Simulation summary

We ran PET-OMat-S (machine-learned potential) on Al3As2Sb (space group P3m1) and found that its elastic modulus C$_{44}$ is 30.43 GPa, its isotropic Poisson ratio (VRH) is 0.256, its hardness (Vickers, empirical estimate) is 5.184 GPa, its polycrystalline longitudinal elastic wave velocity v$_l$ is 5.248 km s⁻¹, its transverse acoustic velocity v$_T$ in polycrystalline form is 3.007 km s⁻¹ and its Debye temperature Θ$_D$ from the average sound velocity is 337.0 K.
We ran PET-MAD-S 1.6 (machine-learned potential) on rhombohedral BiInRb$_2$Cl$_6$ (space group R3) and found that its elastic modulus C$_{44}$ is 8.23 GPa, its isotropic Poisson ratio (VRH) is 0.334, its polycrystalline longitudinal elastic wave velocity v$_l$ is 2.659 km s⁻¹, its transverse acoustic velocity v$_T$ in polycrystalline form is 1.329 km s⁻¹ and its Debye temperature Θ$_D$ from the average sound velocity is 135.6 K.
When hexagonal CuAuZr (space group P-6m2) is calculated with EAM (force field), the elastic modulus C$_{44}$ is 19.00 GPa, the isotropic Poisson ratio (VRH) is 0.403, the polycrystalline longitudinal elastic wave velocity v$_l$ is 3.734 km s⁻¹, the transverse acoustic velocity v$_T$ in polycrystalline form is 1.507 km s⁻¹ and the Debye temperature Θ$_D$ from the average sound velocity is 194.8 K.
When LaZrBiO6 (space group P312) is calculated with MACE-MPA-0 (machine-learned potential), the elastic modulus C$_{44}$ is 48.01 GPa, the isotropic Poisson ratio (VRH) is 0.331, the polycrystalline longitudinal elastic wave velocity v$_l$ is 5.244 km s⁻¹, the transverse acoustic velocity v$_T$ in polycrystalline form is 2.639 km s⁻¹ and the Debye temperature Θ$_D$ from the average sound velocity is 351.9 K.
When tetragonal ZnCu$_2$I$_4$ (space group P-42m) is calculated with PET-OMat-S+D3(BJ) (machine-learned potential), the elastic modulus C$_{44}$ is 20.32 GPa, the isotropic Poisson ratio (VRH) is 0.310, the polycrystalline longitudinal elastic wave velocity v$_l$ is 2.922 km s⁻¹, the transverse acoustic velocity v$_T$ in polycrystalline form is 1.533 km s⁻¹ and the Debye temperature Θ$_D$ from the average sound velocity is 164.8 K.
When tetragonal CdKPO$_4$ (space group I-4) is calculated with MACE-MPA-0+D3(BJ) (machine-learned potential), the elastic modulus C$_{44}$ is 3.65 GPa, the isotropic Poisson ratio (VRH) is 0.419, the polycrystalline longitudinal elastic wave velocity v$_l$ is 4.199 km s⁻¹, the transverse acoustic velocity v$_T$ in polycrystalline form is 1.565 km s⁻¹ and the Debye temperature Θ$_D$ from the average sound velocity is 201.3 K.
When HfSeH2 (space group R3m) is calculated with DFT (PBEsol), the elastic modulus C$_{44}$ is 55.92 GPa, the isotropic Poisson ratio (VRH) is 0.228, the polycrystalline longitudinal elastic wave velocity v$_l$ is 4.862 km s⁻¹, the transverse acoustic velocity v$_T$ in polycrystalline form is 2.886 km s⁻¹ and the Debye temperature Θ$_D$ from the average sound velocity is 419.0 K.
We ran SevenNet-0+D3(BJ) (machine-learned potential) on trigonal RhBaSbO$_6$ (space group P312) and found that its elastic modulus C$_{44}$ is 30.82 GPa, its isotropic Poisson ratio (VRH) is 0.349, its polycrystalline longitudinal elastic wave velocity v$_l$ is 4.755 km s⁻¹, its transverse acoustic velocity v$_T$ in polycrystalline form is 2.287 km s⁻¹ and its Debye temperature Θ$_D$ from the average sound velocity is 306.2 K.
When tetragonal ordered Hf$_{0.5}$Ti$_{0.5}$Al (space group P4/mmm) is calculated with PET-MAD-S 1.6 (machine-learned potential), the elastic modulus C$_{44}$ is 103.1 GPa, the isotropic Poisson ratio (VRH) is 0.272, the polycrystalline longitudinal elastic wave velocity v$_l$ is 5.413 km s⁻¹, the transverse acoustic velocity v$_T$ in polycrystalline form is 3.030 km s⁻¹ and the Debye temperature Θ$_D$ from the average sound velocity is 388.5 K.
When Ni5SnSb (space group P4/mmm) is calculated with PET-OMat-S (machine-learned potential), the elastic modulus C$_{44}$ is 72.38 GPa, the isotropic Poisson ratio (VRH) is 0.343, the polycrystalline longitudinal elastic wave velocity v$_l$ is 4.895 km s⁻¹, the transverse acoustic velocity v$_T$ in polycrystalline form is 2.394 km s⁻¹ and the Debye temperature Θ$_D$ from the average sound velocity is 330.5 K.
We ran PET-OMAD-S (machine-learned potential) on HfAg (space group P4/nmm) and found that its elastic modulus C$_{44}$ is 83.52 GPa, its isotropic Poisson ratio (VRH) is 0.306, its polycrystalline longitudinal elastic wave velocity v$_l$ is 3.926 km s⁻¹, its transverse acoustic velocity v$_T$ in polycrystalline form is 2.077 km s⁻¹ and its Debye temperature Θ$_D$ from the average sound velocity is 259.8 K.
We ran MACE-MPA-0 (machine-learned potential) on rhombohedral Cd$_4$RbP$_2$Sb (space group R-3m) and found that its elastic modulus C$_{44}$ is 12.50 GPa, its isotropic Poisson ratio (VRH) is 0.309, its polycrystalline longitudinal elastic wave velocity v$_l$ is 3.195 km s⁻¹, its transverse acoustic velocity v$_T$ in polycrystalline form is 1.681 km s⁻¹ and its Debye temperature Θ$_D$ from the average sound velocity is 184.0 K.
When tetragonal AuNa$_3$I$_2$ (space group I4/mmm) is calculated with PET-MAD-S 1.6 (machine-learned potential), the elastic modulus C$_{44}$ is 6.53 GPa, the isotropic Poisson ratio (VRH) is 0.273, the polycrystalline longitudinal elastic wave velocity v$_l$ is 2.612 km s⁻¹, the transverse acoustic velocity v$_T$ in polycrystalline form is 1.459 km s⁻¹ and the Debye temperature Θ$_D$ from the average sound velocity is 153.8 K.
When cubic Ni$_8$N (space group Fm-3m) is calculated with DFT (PBEsol), the elastic modulus C$_{44}$ is 90.05 GPa, the largest single-site spin moment (m$_{max}$) is 0.619 μB, the isotropic Poisson ratio (VRH) is 0.351, the polycrystalline longitudinal elastic wave velocity v$_l$ is 6.098 km s⁻¹, the transverse acoustic velocity v$_T$ in polycrystalline form is 2.921 km s⁻¹ and the Debye temperature Θ$_D$ from the average sound velocity is 453.8 K.
We ran PET-MAD-S 1.6 (machine-learned potential) on hexagonal PdZrGe (space group P6$_3$mc) and found that its elastic modulus C$_{44}$ is 69.86 GPa, its isotropic Poisson ratio (VRH) is 0.324, its polycrystalline longitudinal elastic wave velocity v$_l$ is 5.005 km s⁻¹, its transverse acoustic velocity v$_T$ in polycrystalline form is 2.554 km s⁻¹ and its Debye temperature Θ$_D$ from the average sound velocity is 327.2 K.
When tetragonal AlIr$_2$HfSr (space group I-4m2) is calculated with PET-MAD-S 1.6 (machine-learned potential), the elastic modulus C$_{44}$ is 44.08 GPa, the isotropic Poisson ratio (VRH) is 0.322, the polycrystalline longitudinal elastic wave velocity v$_l$ is 4.004 km s⁻¹, the transverse acoustic velocity v$_T$ in polycrystalline form is 2.052 km s⁻¹ and the Debye temperature Θ$_D$ from the average sound velocity is 248.3 K.
When hexagonal AlMo$_4$GeC$_2$ (space group P-6m2) is calculated with PET-MAD-S 1.6 (machine-learned potential), the elastic modulus C$_{44}$ is 122.0 GPa, the isotropic Poisson ratio (VRH) is 0.255, the polycrystalline longitudinal elastic wave velocity v$_l$ is 6.211 km s⁻¹, the transverse acoustic velocity v$_T$ in polycrystalline form is 3.562 km s⁻¹ and the Debye temperature Θ$_D$ from the average sound velocity is 496.3 K.
We ran SevenNet-0+D3(BJ) (machine-learned potential) on BaSnSeO6 (space group P312) and found that its elastic modulus C$_{44}$ is 35.36 GPa, its isotropic Poisson ratio (VRH) is 0.318, its polycrystalline longitudinal elastic wave velocity v$_l$ is 5.184 km s⁻¹, its transverse acoustic velocity v$_T$ in polycrystalline form is 2.677 km s⁻¹ and its Debye temperature Θ$_D$ from the average sound velocity is 360.3 K.
We ran EAM (force field) on tetragonal Co$_3$Ni$_2$Ag (space group P4/mmm) (remark: doubtful: it relaxed to a cell whose proportions differ from the given one's by over 8%) and found that its elastic modulus C$_{44}$ is 87.60 GPa, its isotropic Poisson ratio (VRH) is 0.343, its polycrystalline longitudinal elastic wave velocity v$_l$ is 4.947 km s⁻¹, its transverse acoustic velocity v$_T$ in polycrystalline form is 2.417 km s⁻¹ and its Debye temperature Θ$_D$ from the average sound velocity is 351.8 K.
When tetragonal ordered In$_{0.8}$Ga$_{0.2}$N (space group I-4) is calculated with PET-MAD-S 1.6 (machine-learned potential), the elastic modulus C$_{44}$ is 95.48 GPa, the isotropic Poisson ratio (VRH) is 0.314, the hardness (Vickers, empirical estimate) is 9.428 GPa, the polycrystalline longitudinal elastic wave velocity v$_l$ is 5.820 km s⁻¹, the transverse acoustic velocity v$_T$ in polycrystalline form is 3.033 km s⁻¹ and the Debye temperature Θ$_D$ from the average sound velocity is 412.9 K.
We ran PET-MAD-S 1.6 (machine-learned potential) on Sn2Si3C4Ge (space group P3m1) and found that its elastic modulus C$_{44}$ is 86.30 GPa, its isotropic Poisson ratio (VRH) is 0.233, its hardness (Vickers, empirical estimate) is 13.89 GPa, its polycrystalline longitudinal elastic wave velocity v$_l$ is 7.218 km s⁻¹, its transverse acoustic velocity v$_T$ in polycrystalline form is 4.259 km s⁻¹ and its Debye temperature Θ$_D$ from the average sound velocity is 576.4 K.
When rhombohedral Ga$_2$InBAs$_4$ (space group R3m) is calculated with PET-MAD-S 1.6 (machine-learned potential), the elastic modulus C$_{44}$ is 36.86 GPa, the isotropic Poisson ratio (VRH) is 0.257, the hardness (Vickers, empirical estimate) is 6.042 GPa, the polycrystalline longitudinal elastic wave velocity v$_l$ is 4.770 km s⁻¹, the transverse acoustic velocity v$_T$ in polycrystalline form is 2.727 km s⁻¹ and the Debye temperature Θ$_D$ from the average sound velocity is 323.0 K.
We ran PET-OMat-S (machine-learned potential) on hexagonal In$_3$PtRh$_2$Mg$_3$ (space group P-62m) and found that its elastic modulus C$_{44}$ is 40.15 GPa, its isotropic Poisson ratio (VRH) is 0.333, its polycrystalline longitudinal elastic wave velocity v$_l$ is 4.054 km s⁻¹, its transverse acoustic velocity v$_T$ in polycrystalline form is 2.030 km s⁻¹ and its Debye temperature Θ$_D$ from the average sound velocity is 257.0 K.
We ran PET-MAD-S 1.6 (machine-learned potential) on SrIn2PbCl6 (space group R3) and found that its elastic modulus C$_{44}$ is 4.79 GPa, its isotropic Poisson ratio (VRH) is 0.393, its polycrystalline longitudinal elastic wave velocity v$_l$ is 2.407 km s⁻¹, its transverse acoustic velocity v$_T$ in polycrystalline form is 1.011 km s⁻¹ and its Debye temperature Θ$_D$ from the average sound velocity is 105.3 K.
When trigonal AlIn$_3$As$_2$Sb$_2$ (space group P3m1) is calculated with DFT (PBEsol), the elastic modulus C$_{44}$ is 18.91 GPa, the isotropic Poisson ratio (VRH) is 0.305, the hardness (Vickers, empirical estimate) is 3.394 GPa, the polycrystalline longitudinal elastic wave velocity v$_l$ is 3.884 km s⁻¹, the transverse acoustic velocity v$_T$ in polycrystalline form is 2.057 km s⁻¹ and the Debye temperature Θ$_D$ from the average sound velocity is 220.6 K.
When cubic ordered ScAl$_{0.5}$In$_{0.5}$ (space group Fm-3m) is calculated with AM05, the elastic modulus C$_{44}$ is 76.17 GPa and the isotropic Poisson ratio (VRH) is 0.325.
When cubic AuNiMg$_2$ (space group Fm-3m) is calculated with DFT (PBEsol), the elastic modulus C$_{44}$ is 68.63 GPa and the isotropic Poisson ratio (VRH) is 0.366.
We ran PET-OMat-S (machine-learned potential) on hexagonal PtNbSi (space group P6$_3$mc) and found that its elastic modulus C$_{44}$ is 61.07 GPa, its isotropic Poisson ratio (VRH) is 0.369, its polycrystalline longitudinal elastic wave velocity v$_l$ is 4.817 km s⁻¹, its transverse acoustic velocity v$_T$ in polycrystalline form is 2.196 km s⁻¹ and its Debye temperature Θ$_D$ from the average sound velocity is 292.8 K.
We ran DFT (PBEsol) on rhombohedral Sc$_2$NiSiO$_6$ (space group R-3) and found that its elastic modulus C$_{44}$ is 73.94 GPa, its max. Γ phonon freq. (computed cell) is 741.5 1/cm, its largest single-site spin moment (m$_{max}$) is 1.566 μB, its isotropic Poisson ratio (VRH) is 0.301, its polycrystalline longitudinal elastic wave velocity v$_l$ is 7.571 km s⁻¹ and its transverse acoustic velocity v$_T$ in polycrystalline form is 4.041 km s⁻¹.
We ran PET-OMAD-S (machine-learned potential) on Mg4Pt2GaSi (space group P-6m2) and found that its elastic modulus C$_{44}$ is 47.44 GPa, its isotropic Poisson ratio (VRH) is 0.265, its polycrystalline longitudinal elastic wave velocity v$_l$ is 4.821 km s⁻¹, its transverse acoustic velocity v$_T$ in polycrystalline form is 2.725 km s⁻¹ and its Debye temperature Θ$_D$ from the average sound velocity is 350.0 K.
We ran DFT (PBEsol) on trigonal Zn$_3$HgS$_2$Te$_2$ (space group P3m1) and found that its elastic modulus C$_{44}$ is 15.46 GPa, its isotropic Poisson ratio (VRH) is 0.342, its polycrystalline longitudinal elastic wave velocity v$_l$ is 3.672 km s⁻¹, its transverse acoustic velocity v$_T$ in polycrystalline form is 1.801 km s⁻¹ and its Debye temperature Θ$_D$ from the average sound velocity is 206.2 K.
We ran MACE-MPA-0 (machine-learned potential) on rhombohedral CuMn$_2$Y (space group R3m) and found that its elastic modulus C$_{44}$ is 39.24 GPa, its isotropic Poisson ratio (VRH) is 0.289, its polycrystalline longitudinal elastic wave velocity v$_l$ is 4.708 km s⁻¹, its transverse acoustic velocity v$_T$ in polycrystalline form is 2.564 km s⁻¹ and its Debye temperature Θ$_D$ from the average sound velocity is 326.7 K.